According to r2SCAN+SOC, substitutional Nb on the In site in rock-salt indium monoselenide (substitution level 1/16) has a density of states N(E) averaged over approximately E_F ± 0.4 eV of 0.404 states/eV per atom. At the DFT-PBEsol level, Co substituting for Ni in InNiSn in F-43m (1 in 8) shows a density of states N(E) averaged over approximately E_F ± 0.4 eV of 0.429 states/eV per atom. According to rVV10, a neutral Mn vacancy in TaMn2S6 in C2/m (27-atom cell) has a density of states N(E) averaged over approximately E_F ± 0.4 eV of 0.380 states/eV per atom, a spin polarization near E_F of -0.42 %, a total magnetic moment per cell of 13.34 μB and a maximum atom-resolved spin moment of 2.744 μB. According to r2SCAN+D3(BJ), SnGeS₂SeTe in P1, No. 1 has a density of states N(E) averaged over approximately E_F ± 0.4 eV of 0.135 states/eV per atom and a ΔE_mix vs. Pm Ge₂S₂SeTe and Pm Sn₂S₂SeTe of 22.45 meV per atom. According to DFT (LDA), a neutral vacant Mo site in Ta₂MoN₃ in P-62m, No. 189 (36-atom simulation cell) has a density of states N(E) averaged over approximately E_F ± 0.4 eV of 0.298 states/eV per atom. According to DFT-PBEsol, substitutional Rh on the Ti site in rock-salt titanium carbide (substitution level 1/16) has a density of states N(E) averaged over approximately E_F ± 0.4 eV of 0.245 states/eV per atom. At the GAM level, TiNbWN₃ in P3m1, No. 156 shows a density of states N(E) averaged over approximately E_F ± 0.4 eV of 0.286 states/eV per atom. According to mTASK, Y₃Zn₂Al₃ in Cmcm, No. 63 has a density of states N(E) averaged over approximately E_F ± 0.4 eV of 0.518 states/eV per atom. According to DFT (r2SCAN), a neutral Mg vacancy in SrMg2Pd in Cmcm (32-atom cell) has a density of states N(E) averaged over approximately E_F ± 0.4 eV of 0.520 states/eV per atom. At the DFT-PBEsol level, a neutral vacant C site in Hf₄GeC₂Bi in P-6m2, No. 187 (32-atom simulation cell) shows a density of states N(E) averaged over approximately E_F ± 0.4 eV of 0.469 states/eV per atom. At the AM05 level, Nb₅Se₄ in I4/m, No. 87 shows a density of states N(E) averaged over approximately E_F ± 0.4 eV of 0.569 states/eV per atom. According to DFT (r2SCAN), a neutral vacant Ni site (next to 1 Ni and 11 Pt) in Pt₁₃Ni₃ in Amm2, No. 38 (32-atom simulation cell) has a density of states N(E) averaged over approximately E_F ± 0.4 eV of 1.133 states/eV per atom, a spin polarization near E_F of -24.79 %, a total magnetic moment per cell of 12.75 μB and a maximum atom-resolved spin moment of 1.191 μB. According to HSE03, substitutional Ti on the Ta site in Ta₂WMo₂Si₃ in C2/c, No. 15 (substitution level 1/8) has a density of states N(E) averaged over approximately E_F ± 0.4 eV of 0.402 states/eV per atom. At the optB88-vdW level, HfZrTaTe6 in Cm shows a density of states N(E) averaged over approximately E_F ± 0.4 eV of 0.477 states/eV per atom. At the DFT (LDA) level, a neutral vacant Ti site (13-fold site) in Ti₆PdSb₂ in P31m, No. 157 (27-atom simulation cell) shows a density of states N(E) averaged over approximately E_F ± 0.4 eV of 1.100 states/eV per atom. At the HSE12s level, a neutral Mg vacancy (site 1 of 2) in Mg3La4 in Cmmm (28-atom cell) shows a density of states N(E) averaged over approximately E_F ± 0.4 eV of 1.141 states/eV per atom. According to DFT-PBEsol, Zr₈N₃O₂ in C2/m, No. 12 has a density of states N(E) averaged over approximately E_F ± 0.4 eV of 0.524 states/eV per atom, a Hill shear modulus of 107.6 GPa, a Hill-averaged Young's modulus of 271.7 GPa, a ν_H of 0.263, a longitudinal sound speed in the polycrystalline material of 6.861 km/s and a transverse sound velocity v_t of the polycrystalline aggregate of 3.891 km/s. At the DFT (r2SCAN) level, Cu substituting for Co (site 4 of 7) in Co7Pd2Ni in P3m1 (14.3% Cu) shows a density of states N(E) averaged over approximately E_F ± 0.4 eV of 0.774 states/eV per atom, a spin polarization near E_F of -65.02 %, a total magnetic moment per cell of 12.44 μB and a maximum atom-resolved spin moment of 2.127 μB. According to TM, Fe₂AlSi in Pm-3m, No. 221 has a density of states N(E) averaged over approximately E_F ± 0.4 eV of 0.848 states/eV per atom. At the BEEF-vdW level, substitutional In on the Ga site in Ca₂GaAl in Cmcm, No. 63 (substitution level 1/8) shows a density of states N(E) averaged over approximately E_F ± 0.4 eV of 0.627 states/eV per atom. At the DFT-PBEsol level, V₂Sn₃Te₁₀ in C2/m, No. 12 shows a density of states N(E) averaged over approximately E_F ± 0.4 eV of 0.666 states/eV per atom, a spin polarization near E_F of 17.17 % and a maximum atom-resolved spin moment of 0.938 μB. At the r2SCAN+D3(BJ)-ATM level, a neutral Ta-on-Al antisite defect (site 2 of 4) in TiTaPt₂Al₄ in Pmm2, No. 25 (32-atom simulation cell) shows a density of states N(E) averaged over approximately E_F ± 0.4 eV of 0.580 states/eV per atom. At the SCAN level, substitutional Pt on the Ir site in IrSn₂ in Fm-3m, No. 225 (substitution level 1/8) shows a density of states N(E) averaged over approximately E_F ± 0.4 eV of 0.389 states/eV per atom. At the DFT (r2SCAN) level, Y2Cu7Al in P-4m2 shows a density of states N(E) averaged over approximately E_F ± 0.4 eV of 0.494 states/eV per atom.